Task: estimate the PBEsol result for Hf4C2SbAs [P-6m2].
Answer: density of states within about 0.2 eV of the Fermi level 0.458 states/eV per atom, shear modulus (Hill average) 85.81 GPa, Young's modulus (Hill average) 219.7 GPa, elastic constant C11 239.2 GPa, elastic constant C12 124.8 GPa and elastic constant C13 119.8 GPa

Task: estimate the r2SCAN result for a (110)-oriented NbPt2 surface [Immm] (4.6 Å film).
Answer: density of states within about 0.2 eV of the Fermi level 0.575 states/eV per atom

Task: estimate the r2SCAN result for a (101)-oriented AuGaZr4 surface [P4/mcc] (8.4 Å film).
Answer: density of states within about 0.2 eV of the Fermi level 0.988 states/eV per atom

Task: estimate the SCAN+rVV10 result for a (11-20)-oriented AlBaGa surface [P-6m2] (8.9 Å film) (remark: doubtful).
Answer: density of states within about 0.2 eV of the Fermi level 0.531 states/eV per atom

Q: What does PBEsol give for a (010)-oriented Cr2V3W3 surface [Immm] (10.7 Å film)?
A: The density of states within about 0.2 eV of the Fermi level is 0.799 states/eV per atom.

Task: estimate the WC result for As2BiY3 [P-3m1].
Answer: density of states within about 0.2 eV of the Fermi level 0.203 states/eV per atom

Q: What does HSE06 give for a (110)-oriented BiC4Y8 surface [C2/m] (10.4 Å film)?
A: The density of states within about 0.2 eV of the Fermi level is 0.527 states/eV per atom.

Task: estimate the HSE06 result for a (010)-oriented CNTa4 surface [C2/m] (7.7 Å film).
Answer: density of states within about 0.2 eV of the Fermi level 0.469 states/eV per atom

Task: estimate the TASK result for C3PZr4 [R-3m].
Answer: density of states within about 0.2 eV of the Fermi level 0.135 states/eV per atom

Q: What does PBEsol+U give for CdDy2Pd2 [P4/mbm]?
A: The density of states within about 0.2 eV of the Fermi level is 0.589 states/eV per atom, the spin polarisation near the Fermi level is 5.39 % and the largest spin moment on one atom is 5.048 μB.

Task: estimate the HSE06 result for FeNi4Pd [C2/m].
Answer: density of states within about 0.2 eV of the Fermi level 0.269 states/eV per atom, spin polarisation near the Fermi level -23.05 % and largest spin moment on one atom 3.473 μB

Q: What does HSE06 give for Ag2Cu5 [R-3m]?
A: The density of states within about 0.2 eV of the Fermi level is 0.222 states/eV per atom.

Task: estimate the LDA result for a (010)-oriented Al4CoCu2 surface [Cm] (6.9 Å film).
Answer: density of states within about 0.2 eV of the Fermi level 0.574 states/eV per atom

Task: estimate the HISS result for AlGeSc [P4/nmm].
Answer: density of states within about 0.2 eV of the Fermi level 0.404 states/eV per atom

Task: estimate the r²SCAN+SOC result for a (10-10)-oriented Al3In2PdY3 surface [P-62m] (6.2 Å film).
Answer: density of states within about 0.2 eV of the Fermi level 0.869 states/eV per atom

Task: estimate the HSE06 result for CuLaNiY [Amm2].
Answer: density of states within about 0.2 eV of the Fermi level 0.686 states/eV per atom

Q: What does GAM give for a (10-10) film of Mg3Sc3Pd2Au (about 12 Å thick (on the ordered crystal's own axes), with Cd for the outermost Mg)?
A: The density of states within about 0.2 eV of the Fermi level is 0.938 states/eV per atom.

Task: estimate the HSE06 result for a (110)-oriented GeSi5VW2 surface [I4mm] (6.8 Å film).
Answer: density of states within about 0.2 eV of the Fermi level 0.493 states/eV per atom

Q: What does r²SCAN-L give for a sheet of ScHf3Te8 [C2/m] (1 layer)?
A: The density of states within about 0.2 eV of the Fermi level is 0.211 states/eV per atom.

Q: What does r2SCAN give for a (001)-oriented BiFeSc4 surface [C2/c] (7.7 Å film)?
A: The density of states within about 0.2 eV of the Fermi level is 0.954 states/eV per atom.

Q: What does HSE06 give for a (100) surface slab of Ag4PdSn (about 9 Å thick (on the ordered crystal's own axes), with Ni for the outermost Ag)?
A: The density of states within about 0.2 eV of the Fermi level is 0.385 states/eV per atom.

Q: What does HSE06 give for a (100)-oriented CoHfPt2 surface [I4/mmm] (5.8 Å film)?
A: The density of states within about 0.2 eV of the Fermi level is 0.462 states/eV per atom, the spin polarisation near the Fermi level is -27.69 % and the largest spin moment on one atom is 1.972 μB.

Task: estimate the r2SCAN result for a (11-20)-oriented AgAlCo2 surface [P3m1] (6.7 Å film).
Answer: density of states within about 0.2 eV of the Fermi level 0.513 states/eV per atom, spin polarisation near the Fermi level -45.26 % and largest spin moment on one atom 2.143 μB

Q: What does r²SCAN+SOC give for a (11-20)-oriented InLaPdPt surface [R3m] (4.6 Å film) (remark: doubtful)?
A: The density of states within about 0.2 eV of the Fermi level is 0.408 states/eV per atom.

Q: What does HSE06 give for a (0001)-oriented Ir2Rh surface [P-3m1] (19.8 Å film)?
A: The density of states within about 0.2 eV of the Fermi level is 0.877 states/eV per atom.

Task: estimate the WC result for ScZrInGa [P4mm].
Answer: density of states within about 0.2 eV of the Fermi level 0.997 states/eV per atom

Q: What does HSE06 give for a (100)-oriented Ge3LaOs surface [I4mm] (4.4 Å film)?
A: The density of states within about 0.2 eV of the Fermi level is 0.372 states/eV per atom.

Task: estimate the HSE06 result for the (010) surface of MgNiIn [Pnma] (6.4 Å film) (remark: doubtful).
Answer: density of states within about 0.2 eV of the Fermi level 0.519 states/eV per atom

Task: estimate the r2SCAN result for a (10-10)-oriented rhenium trioxide surface [P6/mmm] (6.2 Å film).
Answer: density of states within about 0.2 eV of the Fermi level 0.272 states/eV per atom

Task: estimate the PBEsol result for the (10-10) surface of TlCoCl3 [P63/mmc] (17.6 Å film).
Answer: density of states within about 0.2 eV of the Fermi level 0.814 states/eV per atom, spin polarisation near the Fermi level -91.04 % and largest spin moment on one atom 2.434 μB

Task: estimate the vdW-DF-cx result for a (100)-oriented MnNi5 surface [Cmmm] (7.0 Å film).
Answer: density of states within about 0.2 eV of the Fermi level 1.575 states/eV per atom and largest spin moment on one atom 3.878 μB

Task: estimate the r2SCAN result for a (010)-oriented AgAuCu2Sn2 surface [Cmcm] (12.6 Å film).
Answer: density of states within about 0.2 eV of the Fermi level 0.294 states/eV per atom